Simulation summary

Within transition-state theory on optB88-vdW//r²SCAN+rVV10, tricarbonyl(trimethylenemethane)ruthenium adsorbed on a full inhibitor layer of octylphosphonic acid (bound by OctPO3H2 + OH* → PC8H18O3* + H2O; 4.1 per nm²), less one molecule per cell, on amorphous SiO2 with 4.1 OH per nm² (1.45 nm² cell) (remark: not checked against measurements; one patch of a glass that a learned potential made; the reference layer relaxed to a lower form; the slab has a lower form; with estimated vibrations) is found to have a log10 k_des (k_des in s⁻¹) for desorption of the intact molecule at 150 °C of 9.8, a log10 k_des (k_des in s⁻¹) for desorption of the intact molecule at 250 °C of 11.3 and a log10 k_des (k_des in s⁻¹) for desorption of the intact molecule at 350 °C of 12.3.

Within transition-state theory on optB88-vdW//r²SCAN+rVV10, TiI4 adsorbed on a full inhibitor layer of aniline (bound by aniline → C6H6N* + ½ H2; 4.5 per nm²) on TiN(100) (clean surface) (supercell area of 1.78 nm²) (remark: not checked against measurements; with estimated vibrations) is found to have a log10 k_des (k_des in s⁻¹) for desorption of the intact molecule at 250 °C of 12.6.

Tetrakis(dimethylamido)hafnium adsorbed on a full inhibitor layer of pinacolborane (bound by HBpin + H* → BC6H12O2* + H2; 3.3 per nm²) on amorphous HfO₂ with 6.7×10¹⁴ OH/cm² (supercell area of 1.19 nm²) was studied in transition-state theory on ωB97M-V//r²SCAN+rVV10 (remark: not checked against measurements; one patch of a glass that a learned potential made; with estimated vibrations), where its log10 k_des (k_des in s⁻¹) for desorption of the intact molecule at 150 °C equals 11.3 and its log10 k_des (k_des in s⁻¹) for desorption of the intact molecule at 250 °C equals 12.8.

Within transition-state theory on r²SCAN+rVV10, bis(cyclopentadienyl)dimethylhafnium adsorbed on a full inhibitor layer of acetic acid (bound by AcOH → C2H3O2* + ½ H2; 6.7 per nm²), less one molecule per cell, on clean copper (111) surface (supercell area of 1.48 nm²) (remark: not checked against measurements; with estimated vibrations) is found to have a log10 k_des (k_des in s⁻¹) for desorption of the intact molecule at 150 °C of 12.1.

Within transition-state theory on rev-vdW-DF2//r²SCAN+rVV10, tricarbonyl(trimethylenemethane)ruthenium adsorbed on a full inhibitor layer of phenylphosphonic acid (bound by PhPO3H2 → PC6H6O3* + ½ H2; 1.9 per nm²) on bare Ru(0001) (1.57 nm² cell) (remark: not checked against measurements; with estimated vibrations) is found to have a log10 k_des (k_des in s⁻¹) for desorption of the intact molecule at 150 °C of 12.4.

Within transition-state theory on optB88-vdW//r²SCAN+rVV10, bis(tert-butylimido)bis(dimethylamido)molybdenum adsorbed on a full inhibitor layer of butanethiol (bound by BuSH → C4H9S* + ½ H2; 6.1 per nm²) on clean tungsten (110) surface (supercell area of 1.48 nm²) (remark: not checked against measurements; with estimated vibrations) is found to have a log10 k_des (k_des in s⁻¹) for desorption of the intact molecule at 150 °C of 11.3 and a log10 k_des (k_des in s⁻¹) for desorption of the intact molecule at 250 °C of 12.9.

Tricarbonyl(trimethylenemethane)ruthenium adsorbed on β-Si₃N₄(0001) with Cl and NH coverages of 6.0 and 6.0 nm⁻² (supercell area of 1.50 nm²) was studied in transition-state theory on optB88-vdW//r²SCAN+rVV10 (remark: not checked against measurements), where its log10 k_des (k_des in s⁻¹) for desorption of the intact molecule at 150 °C equals 12.4.